Computed values

formula	case	method	remark	result
amorphous In-Zn oxide (In:Zn = 5:1)	O atom (bonded to 3 In and 1 Zn at 2.01 to 2.24 Å), defect-free, quenched sample 5	r2SCAN with semicore states	such values missed their lab check; a learned potential made the glass	¹⁷O quadrupolar coupling constant C_Q 3.00 MHz
an O vacancy near the interface of amorphous La2O3 on amorphous SiO2	3.3 Å into the amorphous SiO2 from interface 1, at a site bonded to 2 Si	hybrid DFT (HSE06)	one site in one model; not converged with the cell's size; this method missed its lab check	ε(0/-2) − E_VBM, a-La₂O₃ 3.83 eV; depth of the (0/-2) defect level below the conduction band edge of amorphous La₂O₃ 0.89 eV; ε(0/-2) − E_VBM, a-SiO₂ 5.85 eV; depth of the (0/-2) defect level below the conduction band edge of amorphous SiO₂ 1.62 eV
gaseous BMe3(PMe3)	name: trimethyl(trimethylphosphine)boron	ωB97X-D3(BJ)	-	E_ZPE 6.295 eV
SiH₂IOH + H₂O → SiH₂(OH)₂ + HI TS (protolysis, gas phase)	singlet path	ωB97X-D3(BJ)	-	interatomic distance R(Si-I) of the cleaving bond 2.94 Å; Si-I Mayer bond order (breaking bond) 0.52; interatomic distance R(H-O) of the cleaving bond 1.02 Å; H-O Mayer bond order (breaking bond) 0.77; Si-O distance (forming bond) 1.81 Å; MBO(Si···O) for the bond being formed 0.74